crystal; space group; system; theory; remark; ω_max(Γ) [cm-1]
hexagonal Ca3SeC3; P-6m2, no. 187; uniaxially strained by -1.5% along [0001]; SevenNet-l3i5 (machine-learned potential); without LO-TO splitting; 1756
hexagonal RbScO2; P63/mmc, no. 194; -; CAM-B3LYP; without LO-TO splitting; 624
Cu3Si4; I4/mmm; -; PBEsol; without LO-TO splitting; 396
SnIn2Se4; R-3m; -; LDA; without LO-TO splitting; 195
tetragonal SrCuSeF; P4/nmm, no. 129; uniaxially strained by +2% along [110]; HISS; without LO-TO splitting; 308
MgCdZn3Te5; R3m; -; r2SCAN; without LO-TO splitting; 281
monoclinic Na2Pb2S3; C2/m, no. 12; uniaxially strained by -0.75% along [001]; PBEsol; without LO-TO splitting; 253
trigonal SbB3P2As2; P3m1, no. 156; -; HSE06; without LO-TO splitting; 801
cubic HfZr3N; Pm-3m, no. 221; -; r2SCAN; without LO-TO splitting; 476
tetragonal FePdPt2; P4/mmm, no. 123; uniaxially strained by +1.5% along [110]; N12; without LO-TO splitting; 213
monoclinic ordered Cd0.6Zn0.4Se0.6S0.2Te0.2; Cm, no. 8; uniaxially strained by +2% along [010]; r2SCAN; without LO-TO splitting; 298
tetragonal Ba5Sb2OSe; P4/mmm, no. 123; -; r2SCAN; without LO-TO splitting; 229
triclinic ordered MgAs0.5P3.5; P1, no. 1; -; r2SCAN; without LO-TO splitting; 481
inverse perovskite Sc3InN; -; uniaxially strained by -2.4% along [110]; r2SCAN; without LO-TO splitting; 503
orthorhombic ordered PbSe0.25S0.5Te0.25; Pmmm, no. 47; -; PET-MAD-S 1.6 (machine-learned potential); without LO-TO splitting; 194
W5Pt; Cmmm; -; EAM (force field); "doubtful: it relaxed to a cell whose proportions differ from the given one's by over 8%; without LO-TO splitting"; 216
monoclinic MgSnO3; P21/m, no. 11; biaxial ε∥ = +3%, (001) plane; rVV10; without LO-TO splitting; 685
rhombohedral LuLiSTe; R-3m, no. 166; -; PET-OMat-S (machine-learned potential); without LO-TO splitting; 307
orthorhombic TaSi2; Fddd, no. 70; +6.75% [100]/[001] shear strain; HISS; without LO-TO splitting; 486
monoclinic K2ThSnSeS3; Pm, no. 6; -; r2SCAN; without LO-TO splitting; 277
tetragonal Ti2WAl; P4/mmm, no. 123; -; PBEsol; without LO-TO splitting; 316
orthorhombic Mg2SnO4; Pbam, no. 55; -; PBEsol; without LO-TO splitting; 675
Ta2P; P-62m; -; PET-OMat-S (machine-learned potential); without LO-TO splitting; 445
Ta3Pt4Cu; Pmmm; on the lattice of Ta3Ru4Cu; r2SCAN; without LO-TO splitting; 254
rhombohedral CTe2; R-3c, no. 167; -; r2SCAN+D3(BJ); without LO-TO splitting; 1142
orthorhombic La2PdSi3; Pmm2, no. 25; biaxial ε∥ = +3%, (001) plane; PBEsol; without LO-TO splitting; 402
hexagonal CeCuGe; P63/mmc, no. 194; -; PET-OMat-S (machine-learned potential); without LO-TO splitting; 225
cubic Ca2AgSi; Fm-3m, no. 225; -; r2SCAN; without LO-TO splitting; 218
rhombohedral ordered In0.5Al0.5P0.5Sb0.5; R3m, no. 160; -; MACE-MPA-0 (machine-learned potential); without LO-TO splitting; 333
Ga3Al2N4P; Cm; -; r2SCAN; without LO-TO splitting; 694
tetragonal AlB2N2P; I-4m2, no. 119; uniaxially strained by +3% along [110]; PBEsol; without LO-TO splitting; 920
BaMg2As2; Fddd; -; PET-OMAD-S (machine-learned potential); without LO-TO splitting; 309